| Crystal | Symmetry | Case | Method | Remark | Surface energy σ [J/m2] |
|---|---|---|---|---|---|
| ordered Al0.5Ga0.5N | P-4m2 | (100) slab, 4.7 Å film | PET-OMat-S (machine-learned potential) | - | 2.1 |
| SrZn2Ag | P4/mmm | (110) slab, 9.7 Å film | SevenNet-l3i5 (machine-learned potential) | - | 0.2 |
| C40 chromium disilicide | P6222 | (0001) slab, 4.2 Å film | DFT (PBEsol) | doubtful: it includes the strain energy of another functional's geometry | 2.2 |
| In3Al3P3Sb2As | P31m | (10-10) surface, 12.6 Å film | RPBE+D3 | doubtful: it includes the strain energy of another functional's geometry | 0.3 |
| Cd2PI | P3m1 | (11-20) surface, 10.9 Å film | DFT (PBEsol) | - | 0.3 |
| CdSnAs2 | R-3m | (11-20) surface, 8.0 Å film | DFT (PBEsol) | - | 0.6 |
| TiCrSe2 | P-3m1 | (11-20) slab, 5.4 Å film | PET-OMat-S (machine-learned potential) | - | 0.7 |
| HfZrPdPtSi2 | Pmc21 | (010) slab, 7.5 Å film | DFT (PBEsol) | - | 2.5 |
| fluorite-type cobalt disilicide | Fm-3m | (111) slab, 15.3 Å film | DFT (PBE) | doubtful: it includes the strain energy of another functional's geometry | 1.5 |
| B2 RuAl | Pm-3m | (110) surface, 6.3 Å film | revPBE | doubtful: it includes the strain energy of another functional's geometry | 2.1 |
| LiScTe2 | R3m | (11-20) slab, 6.9 Å film | DFT (PBEsol) | - | 0.4 |
| alpha-NbPd3 | - | (100) slab, 3.9 Å film | r2SCAN meta-GGA | doubtful: it includes the strain energy of another functional's geometry | 2.1 |